DFT results

Q: What does (RPA+rSE)@PBEsol//r2SCAN+rVV10 give for the reaction O(surface) + H2S(g) → S(surface) + H2O(g) on initially bare rutile SnO2(110), after replacing 3.1 O per nm² by S (1.29 nm² surface cell) (remark: not checked against measurements; sensitive to the slab's thickness)?
A: The avg. reaction energy, zero to current coverage is -0.30 eV.

Task: estimate the r2SCAN on HSE06 geometries result for a Ta substitutional on Zr paired with a Ca substitutional on Zr (TaZr–CaZr) in monoclinic zirconium oxide (charge 0, spin 1/2, about C1 symmetry, nucleus: Zr with 7 O at 2.07 to 2.22 Å, 2.22 Å from the atom with the most spin) (remark: this charge is never the stable one; the isotropic part is numerically unsure by about 3 MHz; the isotropic part lacks core polarization; in a test radical the isotropic part was over 25% off the all-electron value).
Answer: ⁹¹Zr isotropic hyperfine coupling constant 9.66 MHz

Task: estimate the RPBE//rev-vdW-DF2 result for the surface reaction CCHCH2CCCHCHC_ads → CCH2CHC_ads + CCHCHC_ads on Rh(211) with an O precoverage of 5.6 × 10¹⁴ atoms/cm² (surface cell area 1.07 nm²) (remark: the barrier may be too high, as the path starts above the reactants' lowest state; the saddle has no imaginary mode on a rigid slab; the surface itself rearranges; the layer rearranges into a higher form than its reference, and a lower one may exist; the search may have missed a lower arrangement of the layer).
Answer: ETS(covered) − ETS(clean), both relative to the gas phase 1.35 eV

Q: What does r2SCAN give for interstitial B at the Σ5 (310)[001] symmetric tilt grain boundary in fluorite CoSi2 (one solute per 0.89 nm² of boundary area) (remark: not checked against measurements; it's nearly two separate defects in one place)?
A: The segregation energy from its most stable form, which pushes one Co off its site into an interstice, in bulk CoSi2 (negative if bound) (most stable site) is -1.08 eV.

Q: What does HSE06 give for polar Pca2₁ HfO2 with cation-site fractions of 3.12% La and 3.12% P (relaxed lattice parameters and positions (zero stress), one Hf30LaPO64 SQS, no configurational averaging) (remark: not checked against measurements)?
A: The Hill-averaged bulk modulus is 194 GPa and the G_VRH is 100 GPa.

Q: What does BEEF-vdW on rescaled rev-vdW-DF2 geometries give for Sc in place of one Al atom in the top plane of the Al/Rh-terminated RhAl(110) surface (remark: the same calculation in rev-vdW-DF2 missed its lab check on pure metals)?
A: The energy to replace one aluminum atom with scandium using the elemental solids as reservoirs is -0.33 eV and the seg. energy (ref. like site at depth 4.3 Å, negative favors this site) is -0.45 eV.

Q: What does r2SCAN ΔSCF on HSE06 geometries give for an N atom (bonded to 3 Ge at 1.82 to 1.88 Å; 3.7 Å from the defect's centre; 0.9 Å into the amorphous GeO2 from the interface) at a Ge dangling bond (backed by three Ge) (charge 0; spin moment 1 μB; 0.9 Å into the Ge from the interface) in a stack of GeO2/Ge(001) structure after nitridation (remark: atoms' shifts narrowly missed their lab check; one small model of the interface; the mean of any spin-split line)?
A: The N 1s BE (vs. Ge VBM, calibrated to one measured peak) is 397.64 eV.

Task: estimate the DD-RSH-CAM result for a Pd substitutional on Ge (PdGe) in zinc-blende GeSi (space group F-43m).
Answer: max. stable charge state q 1 e

Task: estimate the BEEF-vdW + harmonic transition-state theory on rescaled rev-vdW-DF2 geometries and vibrations result for outward diffusion of C at the ferromagnetic Ni(111) surface (θ_C = 2.1 nm⁻², IS: lowest subsurface minimum at depth ≤ 2.15 Å, FS: lowest on-surface minimum) (remark: the same calculation in rev-vdW-DF2 missed its lab check).
Answer: log₁₀[k(200 °C)/s⁻¹] 0.3, log₁₀[k(300 °C)/s⁻¹] 2.5 and log₁₀[k(400 °C)/s⁻¹] 4.1

Task: estimate the HSE06 result for F_Se in free-standing monolayer Janus 2H-WSSe (remark: a charge is only barely stable; such values missed their lab check).
Answer: ε(1−/0) − Ev 2.10 eV, Ec − ε(1−/0) 0.14 eV and vacuum-referenced (0/-1) charge transition level -3.72 eV

Q: What does harmonic transition-state theory on rev-vdW-DF2 give for the reaction of adsorbed cyclo[CCHCHCH(O)CHCH] with adsorbed O to adsorbed cyclo[CCCHCH(O)CHCH] and OH on Ir(100) (remark: this method missed its lab check on barriers; the barrier may be too low, as DFT didn't follow the whole path)?
A: The 200 °C forward rate constant per site at unit coverages, log10(k/s⁻¹) is 0.2, the 300 °C forward rate constant per site at unit coverages, log10(k/s⁻¹) is 2.4, the 400 °C forward rate constant per site at unit coverages, log10(k/s⁻¹) is 4.0 and the log10 of the reverse rate coefficient in s⁻¹ per surface site at 300 °C, for unit coverages of the reacting species is 1.7.

Q: What does PBEsol give for a single W adatom on the Al(111) surface whose outermost layer is one-quarter Pt (remark: the same calculation in r2SCAN+rVV10 missed its lab check on metal adatoms; a lower site may have been missed; the adatom is metastable, as it's lower once it enters or rearranges the surface; the added element's arrangement is assumed)?
A: The energy of adsorption from the free atom (negative for stable adsorption) is -4.285 eV.

Q: What does LAK on r2SCAN geometries give for a Ga atom (bonded to 4 O; 2.28 Å from the defect) at an O vacancy (charge +2; the missing O was bonded to 3 Ga; nearest metals Ga at 1.7 Å, Ga at 2.3 Å, Ga at 2.3 Å, Ga at 3.4 Å and Ga at 3.6 Å) in amorphous In-Ga-Zn oxide (In:Ga:Zn = 1:4:1) (remark: such values missed their lab check; a learned potential made the glass)?
A: The ⁷¹Ga quadrupole coupling constant (C_Q) is 28.3 MHz.

Q: What does HSE06 give for Zn on Ga's site next to a vacancy of As in zinc-blende GaAs (space group F-43m) (in its lowest form at each charge)?
A: The defect relaxation volume for q = 0 is -9.5 Å^3, the minimum dE_f/dε over defect orientations for biaxial tensile strain in the (001) plane, charge state 0 is 21 meV/%, the largest (most positive or least negative) strain derivative of the formation energy among defect orientations, (001) biaxial tension, q = 0 is 107 meV/%, the rate of change of the formation energy with uniaxial-stress tensile strain along [110], q = 0, lowest value over orientations is 2 meV/% and the strain sensitivity of the defect formation energy under [110] uniaxial tensile stress, signed maximum over orientations (q = 0) is 103 meV/%.

Task: estimate the PBEsol on HSE06 geometries result for interstitial H (charge -1; 4.0 Å into the amorphous SiO2 from the interface at the N face (000-1) of GaN; nearest its centre are H at 0.0 Å, Ga at 1.5 Å and O at 2.6 Å) in a stack of SiO2 on the polar faces of GaN (remark: atoms' shifts narrowly missed their lab check; one small model of the interface; atoms move off their sites).
Answer: defect-induced initial-state Si 2p core-level shift for one atom 3.1 Å from the defect center -0.09 eV and initial-state O 1s BE shift due to the defect for the atom with the higher of 2 distinct values 3.2 Å from its center -0.21 eV

Q: What does PBEsol give for a 5-atom Al nanocluster on β-Si3N4(10-10) whose surface holds 4.5 NH2 and 4.5 NH per nm² (unreacted with the surface) (remark: the same calculation in r2SCAN+rVV10 missed its lab check; the flat form isn't level)?
A: The energy of the heaped or upright form relative to the flat-lying form is -0.36 eV.